## Mg14GaSn (P4/mmm), neutral O interstitial (O_i), 32-atom supercell
r2SCAN results
max. displacement of host atoms: 0.094 Å

## (110) MgHfPt2Bi2 surface (I-42d), film 9.1 angstroms in thickness
HSE06 results
remark: doubtful
calculated minimum direct band gap: 0.242 eV

## Ru5Pt4 (I4/mmm), Au incorporated on the Pt sublattice (AuPt), 1-in-12 replacement
r2SCAN results
lattice constant a: 8.193 Å
unit cell dimension c: 3.845 Å
average distance from the dopant site to its 12 nearest neighbors: 2.775 Å
volume change per atom: 0.526 %

## Sc2Zr2Ag (I4/mmm), (110) surface, 4.5 Å film
v2-sregTM results
remark: doubtful
average DOS within approximately ±0.2 eV of the Fermi level: 1.383 states/eV per atom

## MgCd3Se4 (P-43m), Sb substituting for Se, 1 in 16
PBEsol results
substitution energy: 2.58 eV

## Sn3PO4F3 (P1), N incorporated on the O sublattice (NO) (1-fold site), 1-in-12 replacement
PBEsol results
net spin magnetisation per cell: 1 μ_B
highest spin moment of any atom: 0.150 μ_B

## Fe2IrRh3Pt3 (Cm)
r2SCAN results
remark: not the ground state
calculated electronic band gap: 0.00 eV

## TlCdSbCl6 (P312)
SCAN results
remark: doubtful: it includes the strain energy of another functional's geometry
formation energy from the elements: -1.13 eV per atom

## (100) Ta3Mo surface (P2_1/m), film 10.6 angstroms in thickness
rev-vdW-DF2 results
vacuum work function: 4.25 eV

## MoIr7 (Fm-3m), neutral Ir-site vacancy (VIr) (next to 10 Ir and 2 Mo), 32-atom supercell
rMS-RPBEl results
average DOS within approximately ±0.4 eV of the Fermi level: 0.808 states/eV per atom

## Co6HfGe4 (P-6m2)
HISS results
atomic volume: 12.2 A^3/atom

## Cs2MgBr2Cl2 (I4/mmm)
r2SCAN results
Debye temperature from elastic constants: 154.1 K